Computed values

| formula | case | method | remark | result |
|---|---|---|---|---|
| layer of atomic titanium adsorbed on silicon-terminated C49-TiSi2(021) (cell axes ordered a < c < b) | A = 1.36 nm² | r2SCAN+rVV10//rev-vdW-DF2 | not checked against measurements; lies above a mixture of thinner and denser layers in rev-vdW-DF2; may include the slab's own magnetism | mean formation energy per adsorbate (8.8 per nm², against Ti(s)) -0.14 eV |
| adlayer of acac on Sc/Si-terminated ScSi(010) (axes c < a < b) | 1.16 nm² cell, acac: acetylacetonate | RPBE//rev-vdW-DF2 | not checked against measurements | mean formation energy per adsorbate (0.9 per nm², against CH4(g), H2O(g) and H2(g)) 4.29 eV; mean formation energy per adsorbate (2.6 per nm², against CH4(g), H2O(g) and H2(g)) 4.07 eV; mean formation energy per adsorbate (3.4 per nm², against CH4(g), H2O(g) and H2(g)) 4.23 eV |
| F adatom overlayer on Rh(111) | A = 1.01 nm² | r2SCAN+rVV10//rev-vdW-DF2 | the slab's lower magnetic state isn't used | mean formation energy per adsorbate (13.9 per nm², against F2(g)) -2.42 eV; mean formation energy per adsorbate (15.9 per nm², against F2(g)) -2.30 eV |
| adsorbed N(CH3)2 on the Al/Ir-terminated (110) surface of IrAl | A = 1.02 nm² | r2SCAN+rVV10//rev-vdW-DF2 | not checked against measurements | mean formation energy per adsorbate (1.0 per nm², against CH4(g), NH3(g) and H2(g)) 1.51 eV; mean formation energy per adsorbate (2.0 per nm², against CH4(g), NH3(g) and H2(g)) 1.44 eV; mean formation energy per adsorbate (2.9 per nm², against CH4(g), NH3(g) and H2(g)) 1.47 eV; mean formation energy per adsorbate (3.9 per nm², against CH4(g), NH3(g) and H2(g)) 1.44 eV; mean formation energy per adsorbate (4.9 per nm², against CH4(g), NH3(g) and H2(g)) 1.91 eV; mean formation energy per adsorbate (5.9 per nm², against CH4(g), NH3(g) and H2(g)) 2.24 eV |
| adsorbed OH on the Si/Ti-terminated (0001) surface of Ti5Si3 | A = 1.44 nm² | RPBE//rev-vdW-DF2 | not checked against measurements; its magnetic state may differ from rev-vdW-DF2's; the program warned about an electronic state | mean formation energy per adsorbate (0.7 per nm², against H2O(g) and H2(g)) -1.76 eV; mean formation energy per adsorbate (2.8 per nm², against H2O(g) and H2(g)) -1.50 eV |
| W(110) slab with a NH adsorbate layer | A = 1.14 nm² | RPBE//rev-vdW-DF2 | - | mean formation energy per adsorbate (0.9 per nm², against NH3(g) and H2(g)) -1.11 eV; mean formation energy per adsorbate (3.5 per nm², against NH3(g) and H2(g)) -1.10 eV; mean formation energy per adsorbate (5.3 per nm², against NH3(g) and H2(g)) -1.08 eV; mean formation energy per adsorbate (7.0 per nm², against NH3(g) and H2(g)) -1.00 eV; mean formation energy per adsorbate (8.8 per nm², against NH3(g) and H2(g)) -0.97 eV; mean formation energy per adsorbate (10.5 per nm², against NH3(g) and H2(g)) -0.88 eV |
| adlayer of atomic O on Ni-terminated δ-Ni2Si(100) (axes b < a < c) | A = 1.05 nm² | r2SCAN+rVV10//rev-vdW-DF2 | not checked against measurements; the surface itself rearranges; at best metastable in rev-vdW-DF2; may be far too high, as forms that rebuild the surface were set aside | mean formation energy per adsorbate (11.5 per nm², against O2(g)) -2.63 eV |
| H adlayer on the Al-terminated NiAl(100) surface | A = 1.0 nm² | optB88-vdW//rev-vdW-DF2 | not checked against measurements | mean formation energy per adsorbate (14.1 per nm², against H2(g)) -0.26 eV; mean formation energy per adsorbate (16.1 per nm², against H2(g)) -0.22 eV; mean formation energy per adsorbate (20.1 per nm², against H2(g)) -0.13 eV; mean formation energy per adsorbate (23.1 per nm², against H2(g)) -0.08 eV |
| adlayer of NH on the Si-terminated (111) surface of NiSi2 | A = 1.15 nm² | r2SCAN+rVV10//rev-vdW-DF2 | not checked against measurements; the surface itself rearranges | mean formation energy per adsorbate (12.2 per nm², against NH3(g) and H2(g)) 0.15 eV |
| atomic I adlayer on N/Ti-terminated TiN(100) | A = 1.07 nm² | rev-vdW-DF2 | not checked against measurements | mean formation energy per adsorbate (0.9 per nm², against I2(g)) -1.86 eV; mean formation energy per adsorbate (1.9 per nm², against I2(g)) -1.76 eV; mean formation energy per adsorbate (2.8 per nm², against I2(g)) -1.68 eV; mean formation energy per adsorbate (3.7 per nm², against I2(g)) -1.63 eV; mean formation energy per adsorbate (4.7 per nm², against I2(g)) -1.56 eV; mean formation energy per adsorbate (5.6 per nm², against I2(g)) -1.51 eV |
| adlayer of tmm on Ru(10-11) | 0.93 nm² cell, tmm: trimethylenemethane | r2SCAN+rVV10//rev-vdW-DF2 | may be too high, as it was run without spin | mean formation energy per adsorbate (1.1 per nm², against CH4(g) and H2(g)) 2.21 eV; mean formation energy per adsorbate (2.2 per nm², against CH4(g) and H2(g)) 2.40 eV; mean formation energy per adsorbate (3.2 per nm², against CH4(g) and H2(g)) 2.52 eV; mean formation energy per adsorbate (4.3 per nm², against CH4(g) and H2(g)) 3.11 eV |
| an adlayer of (CH3)3CN on Mo(111) | 1.55 nm² cell | optB88-vdW//rev-vdW-DF2 | not checked against measurements; a forced packing, past saturation | mean formation energy per adsorbate (5.8 per nm², against CH4(g), NH3(g) and H2(g)) 3.29 eV |
| O adatom overlayer on Ir(211) | A = 1.09 nm² | optB88-vdW//rev-vdW-DF2 | the surface itself rearranges | mean formation energy per adsorbate (18.3 per nm², against O2(g)) -1.29 eV |
| adsorbed CH on the Al/Co-terminated (110) surface of CoAl | A = 0.91 nm² | optB88-vdW//rev-vdW-DF2 | not checked against measurements; the program warned about an electronic state | mean formation energy per adsorbate (6.6 per nm², against CH4(g) and H2(g)) 1.07 eV; mean formation energy per adsorbate (8.8 per nm², against CH4(g) and H2(g)) 1.25 eV; mean formation energy per adsorbate (11.0 per nm², against CH4(g) and H2(g)) 1.56 eV |
| SiH3 overlayer on tetragonal MoSi2(110) (mixed Mo/Si termination) | A = 1.25 nm² | optB88-vdW//rev-vdW-DF2 | not checked against measurements | mean formation energy per adsorbate (0.8 per nm², against SiH4(g) and H2(g)) -0.94 eV; mean formation energy per adsorbate (2.4 per nm², against SiH4(g) and H2(g)) -0.93 eV; mean formation energy per adsorbate (3.2 per nm², against SiH4(g) and H2(g)) -0.94 eV; mean formation energy per adsorbate (4.0 per nm², against SiH4(g) and H2(g)) -0.95 eV; mean formation energy per adsorbate (4.8 per nm², against SiH4(g) and H2(g)) -0.90 eV; mean formation energy per adsorbate (5.6 per nm², against SiH4(g) and H2(g)) -0.87 eV |
| an adlayer of SiH3 on Si-terminated NbSi2(10-12) | 1.53 nm² cell | optB88-vdW//rev-vdW-DF2 | not checked against measurements; at best metastable in rev-vdW-DF2; lies above a mixture of thinner and denser layers in rev-vdW-DF2 | mean formation energy per adsorbate (9.1 per nm², against SiH4(g) and H2(g)) -0.12 eV |
| Cu(111) slab with an OH adsorbate layer | A = 0.9 nm² | rev-vdW-DF2 | - | mean formation energy per adsorbate (1.1 per nm², against H2O(g) and H2(g)) -0.09 eV; mean formation energy per adsorbate (4.4 per nm², against H2O(g) and H2(g)) -0.01 eV; mean formation energy per adsorbate (6.7 per nm², against H2O(g) and H2(g)) 0.00 eV; mean formation energy per adsorbate (8.9 per nm², against H2O(g) and H2(g)) 0.00 eV; mean formation energy per adsorbate (13.3 per nm², against H2O(g) and H2(g)) 0.27 eV; mean formation energy per adsorbate (14.4 per nm², against H2O(g) and H2(g)) 0.39 eV |
| atomic N adlayer on Co/Si-terminated CoSi(100) | A = 1.17 nm² | rev-vdW-DF2 | not checked against measurements; the surface itself rearranges; at best metastable in rev-vdW-DF2; may be far too high, as forms that rebuild the surface were set aside | mean formation energy per adsorbate (11.1 per nm², against N2(g)) 0.04 eV; mean formation energy per adsorbate (12.8 per nm², against N2(g)) 0.06 eV |
| adsorbed layer of carbon atoms on the mixed Mo–N termination of beta-Mo2N(001) | A = 1.08 nm² | rev-vdW-DF2 | not checked against measurements | mean formation energy per adsorbate (0.9 per nm², against CH4(g) and H2(g)) 0.55 eV; mean formation energy per adsorbate (3.7 per nm², against CH4(g) and H2(g)) 0.67 eV; mean formation energy per adsorbate (5.6 per nm², against CH4(g) and H2(g)) 0.86 eV |
| adsorbed CH3O on the Al/Rh-terminated (110) surface of RhAl | A = 1.01 nm² | r2SCAN+rVV10//rev-vdW-DF2 | not checked against measurements; the surface itself rearranges | mean formation energy per adsorbate (7.9 per nm², against CH4(g), H2O(g) and H2(g)) 0.42 eV; mean formation energy per adsorbate (8.9 per nm², against CH4(g), H2O(g) and H2(g)) 0.48 eV; mean formation energy per adsorbate (9.9 per nm², against CH4(g), H2O(g) and H2(g)) 0.58 eV |
| O adatom overlayer on Ni(111) | A = 0.85 nm² | r2SCAN+rVV10//rev-vdW-DF2 | not checked against measurements | mean formation energy per adsorbate (1.2 per nm², against O2(g)) -2.64 eV; mean formation energy per adsorbate (4.7 per nm², against O2(g)) -2.70 eV; mean formation energy per adsorbate (7.1 per nm², against O2(g)) -2.46 eV; mean formation energy per adsorbate (9.4 per nm², against O2(g)) -2.24 eV; mean formation energy per adsorbate (11.8 per nm², against O2(g)) -2.01 eV; mean formation energy per adsorbate (15.3 per nm², against O2(g)) -1.67 eV |
| an adlayer of OH on Ni/Si-terminated NiSi(010) (axes b < a < c) | 1.16 nm² cell | rev-vdW-DF2 | not checked against measurements; lies above a mixture of thinner and denser layers in rev-vdW-DF2 | mean formation energy per adsorbate (3.5 per nm², against H2O(g) and H2(g)) -1.32 eV; mean formation energy per adsorbate (5.2 per nm², against H2O(g) and H2(g)) -1.34 eV |
| C adlayer on the Si-terminated Mo3Si(110) surface | A = 1.35 nm² | optB88-vdW//rev-vdW-DF2 | not checked against measurements; lies above a mixture of thinner and denser layers in rev-vdW-DF2 | mean formation energy per adsorbate (3.0 per nm², against CH4(g) and H2(g)) 2.43 eV |
| an adlayer of CHC on Si-terminated TiSi(210) (axes b < c < a) | 0.97 nm² cell | RPBE//rev-vdW-DF2 | not checked against measurements | mean formation energy per adsorbate (1.0 per nm², against CH4(g) and H2(g)) 3.53 eV; mean formation energy per adsorbate (2.1 per nm², against CH4(g) and H2(g)) 3.53 eV; mean formation energy per adsorbate (3.1 per nm², against CH4(g) and H2(g)) 3.54 eV; mean formation energy per adsorbate (4.1 per nm², against CH4(g) and H2(g)) 3.55 eV |
| an adlayer of CH3O on Si-terminated CoSi2(111) | 1.12 nm² cell | optB88-vdW//rev-vdW-DF2 | not checked against measurements; the surface itself rearranges; the thin slab's top layer has slid | mean formation energy per adsorbate (6.3 per nm², against CH4(g), H2O(g) and H2(g)) -0.01 eV; mean formation energy per adsorbate (8.1 per nm², against CH4(g), H2O(g) and H2(g)) -0.03 eV; mean formation energy per adsorbate (9.0 per nm², against CH4(g), H2O(g) and H2(g)) 0.13 eV; mean formation energy per adsorbate (9.9 per nm², against CH4(g), H2O(g) and H2(g)) 0.22 eV |
| an adlayer of Cp on Pt(111) | 1.29 nm² cell | optB88-vdW//rev-vdW-DF2 | not checked against measurements; at best metastable in rev-vdW-DF2; a forced packing, past saturation | mean formation energy per adsorbate (3.9 per nm², against CH4(g) and H2(g)) 5.18 eV |
| adlayer of Me-amd on Si-terminated IrSi(011) (axes b < a < c) | 1.57 nm² cell, Me-amd: N,N'-dimethylacetamidinate | rev-vdW-DF2 | not checked against measurements | mean formation energy per adsorbate (0.6 per nm², against CH4(g), NH3(g) and H2(g)) 2.43 eV; mean formation energy per adsorbate (1.3 per nm², against CH4(g), NH3(g) and H2(g)) 2.49 eV; mean formation energy per adsorbate (1.9 per nm², against CH4(g), NH3(g) and H2(g)) 2.60 eV; mean formation energy per adsorbate (2.5 per nm², against CH4(g), NH3(g) and H2(g)) 2.65 eV; mean formation energy per adsorbate (3.2 per nm², against CH4(g), NH3(g) and H2(g)) 2.87 eV; mean formation energy per adsorbate (3.8 per nm², against CH4(g), NH3(g) and H2(g)) 3.16 eV |
| an adlayer of CN on Al-terminated θ-CuAl2(001) | 1.46 nm² cell | rev-vdW-DF2 | not checked against measurements; the surface itself rearranges; at best metastable in rev-vdW-DF2; lies above a mixture of thinner and denser layers in rev-vdW-DF2; may be far too high, as forms that rebuild the surface were set aside | mean formation energy per adsorbate (11.6 per nm², against CH4(g), NH3(g) and H2(g)) 2.65 eV |
| OH-covered Si-terminated tetragonal WSi2(112) | A = 1.24 nm² | RPBE//rev-vdW-DF2 | not checked against measurements | mean formation energy per adsorbate (0.8 per nm², against H2O(g) and H2(g)) -1.14 eV; mean formation energy per adsorbate (2.4 per nm², against H2O(g) and H2(g)) -1.13 eV; mean formation energy per adsorbate (4.8 per nm², against H2O(g) and H2(g)) -1.11 eV |
| I adlayer on the Si-terminated TaSi2(10-12) surface | A = 1.53 nm² | rev-vdW-DF2 | not checked against measurements | mean formation energy per adsorbate (0.7 per nm², against I2(g)) -1.60 eV; mean formation energy per adsorbate (2.6 per nm², against I2(g)) -1.62 eV; mean formation energy per adsorbate (3.9 per nm², against I2(g)) -1.59 eV; mean formation energy per adsorbate (5.2 per nm², against I2(g)) -1.57 eV; mean formation energy per adsorbate (6.5 per nm², against I2(g)) -1.42 eV |
| adlayer of OH on the Al-terminated (110) surface of Al3Ta | A = 1.4 nm² | rev-vdW-DF2 | not checked against measurements; the surface itself rearranges; may be far too high, as forms that rebuild the surface were set aside | mean formation energy per adsorbate (12.9 per nm², against H2O(g) and H2(g)) -1.46 eV |
| layer of adsorbed SiF on Si-terminated HfSi(210) (lattice parameters b < c < a) | A = 1.07 nm² | r2SCAN+rVV10//rev-vdW-DF2 | not checked against measurements | mean formation energy per adsorbate (15.0 per nm², against HF(g), SiH4(g) and H2(g)) -1.03 eV |